Calculated properties

- the (11-23) twin boundary in WC-type WC: RPBE (remark: not checked against measurements) EGB 3.737 J/m2
- the gas-phase dissociative electron attachment e⁻ + GeH2FCl → GeHFCl + H⁻: PBE0-D3(BJ)//ωB97X-D3(BJ) (remark: not checked against measurements) thermochemical threshold at 0 K 2.74 eV
- InGaZnO4 (R3m) with Be on 11.1% of the Zn sites (1.4×10²¹ cm⁻³), crystal with Ga and Zn in separate layers, periodic array of neutral dopants, at the undoped r2SCAN lattice, site symmetry m: DFT (r2SCAN) (remark: not checked against measurements; the cell's shape limits the site symmetry) average Be nearest-neighbor distance 1.741 Å, shortest Be nearest-neighbor distance 1.716 Å, longest first-neighbour distance around the beryllium atom 1.753 Å, Be offset from the regular lattice position 0.06 Å, average nearest-neighbor distance of the replaced atom in the undoped crystal 1.987 Å
- B1 MgO, S_O center, neutral, 1e20 defects/cm³: HSE06 (partly with r2SCAN force constants) + T-matrix and Boltzmann transport (remark: the same calculation in r2SCAN missed its lab check) average phonon-defect relaxation rate 1/τ at 2 THz, force-constant change only 0.11 ns⁻¹, average phonon-defect relaxation rate 1/τ at 3 THz, force-constant change only 0.79 ns⁻¹, average phonon-defect relaxation rate 1/τ at 4 THz, force-constant change only 3.6 ns⁻¹, average phonon-defect relaxation rate 1/τ at 6 THz, force-constant change only 49 ns⁻¹, average phonon-defect relaxation rate 1/τ at 8 THz, force-constant change only 210 ns⁻¹, average phonon-defect relaxation rate 1/τ at 12 THz, force-constant change only 190 ns⁻¹
- free-standing brookite TiO2(100) slab with 6 cation layers, indexed on a 9.2 × 5.4 × 5.1 Å cell, with 1 × (O replaced by 2 Cl) on each face per 28 Å² cell: r2SCAN+rVV10 (remark: not checked against measurements) average cation Bader charge in cation layer 1 from the surface (averaged over both surfaces) 2.22 e, average cation Bader charge in cation layer 2 from the surface (averaged over both surfaces) 2.35 e, average cation Bader charge in cation layer 3 from the surface (averaged over both surfaces) 2.35 e
- pristine Cu(111), C atom (bonded to 3 H and N; one of 2 alike) of intact adsorbed SiMe3(NMe2), coverage 1.14 per nm²: RPBE ΔSCF on r2SCAN+rVV10 geometries (remark: its lab check passed, but had no case like this) C 1s core-level binding energy relative to EF (calibrated against one experimental peak) 285.56 eV
- β-Si3N4(0001) with mixed OH/NH termination (6.0 and 6.0 groups per nm², respectively), reaction O-H* + Hf(NMe2)4 → O-Hf(NMe2)3* + HNMe2 (Hf(NMe2)4 = tetrakis(dimethylamido)hafnium), 1.50 nm² cell: r2SCAN+rVV10 (remark: not checked against measurements; the slab has a lower form) E(adsorbed products) − E(separated reactants) -1.91 eV, ΔE, separated reactants → separated products -1.59 eV, energy cost of desorbing the volatile by-product 0.32 eV
- W2OsB2 [Pnnm], r2SCAN structure, axes c < a < b: LAK + Boltzmann transport with a constant relaxation time (remark: the same calculation in r2SCAN missed its lab check on Hall coefficients for a constant mean free path; the mean Hall coefficient's sign depends on the scattering that is assumed) ordinary RH (B ∥ a, B → 0, 295 K) -1.06 ×10⁻¹⁰ m³/C, 295 K ordinary Hall coeff. (low field, B along b, − for electrons, + for holes) -1.49 ×10⁻¹⁰ m³/C, low-field ordinary Hall coeff. (295 K, B ∥ c, n-type negative) -0.840 ×10⁻¹⁰ m³/C, directionally averaged low-field Hall coefficient R0 at T = 295 K -1.13 ×10⁻¹⁰ m³/C
- cubic AlP [F-43m], 1/2⟨110⟩{001} edge dislocation, Burgers vector 1/2⟨110⟩, line along ⟨110⟩, glide plane (001), core structure: 5/7 ring, dipole array with cores 19 Å apart: dielectric-dependent r2SCAN hybrid on r2SCAN geometries (remark: the same calculation in HSE06 missed its lab check; the crystal between the cell's cores is strongly sheared) HOMO position above bulk Ev, both cores considered, bulk bandgap 2.58 eV 0.97 eV, lowest unoccupied level relative to the bulk VBM (over both cores, bulk band gap 2.58 eV) 2.34 eV
- OH-terminated α-cristobalite SiO2(101) bearing 4.9 single Si–OH groups per square nanometer, surface O atom (bonded to H and Si, and to Zr of the adsorbate; level with the adsorbate-free surface's top heavy atom) beside the adsorbed product of the step Zr-O-H* + HfCl4 → Zr-O-HfCl3* + HCl (earlier: ZrCl4 binds at O-H and loses Cl as HCl, then H2O replaces the grafted group's Cl with OH, releasing HCl (three times)), coverage 0.61 per nm²: PBEsol ΔSCF on r2SCAN+rVV10 geometries (remark: its lab check passed, but had no case like this; the product may have lower forms) O 1s binding energy (referenced to the vacuum level of the adsorbate-free surface, calibrated to one measured line) 539.64 eV, O 1s binding energy shift relative to the substrate peak 1.70 eV
- capacitor at V = 0 (film: wurtzite AlN (0001), both electrodes: TiN (111) with N termination), 8 cation planes thick, rock-salt TiN strained to fit the film, abrupt single-domain model: RPBE on r2SCAN+rVV10 geometries (remark: the same calculation in HSE06 missed its lab check; an electrode reconstructed; sensitive to the k-mesh) electron SBH at the interface on the tail side of the polarization vector 2.40 eV, electron Schottky barrier height with polarization pointing toward the interface 2.78 eV, depth of the valence-band maximum below the electrode Fermi level (P away from the interface) 1.95 eV, hole barrier Φh at the interface with positive bound polarization charge 1.57 eV
- self-trapped holes (a peroxide at charge +2) in amorphous In-Zn oxide (In:Zn = 1:1), on atoms within a few Å of an O site at the top of the valence band, originally bonded to Zn at 1.97 Å, Zn at 2.05 Å, In at 2.15 Å, In at 2.19 Å: DFT (r2SCAN) (remark: a learned potential made the glass; not checked against measurements, and a related check on crystals missed; a single hole may be bound too weakly; one site in one model; includes a lasting rearrangement of the glass; a lower form of another sort isn't counted) (+2/+1) thermodynamic transition level below the conduction band edge 0.58 eV, (+2/+1) thermodynamic transition level above the valence band edge 0.42 eV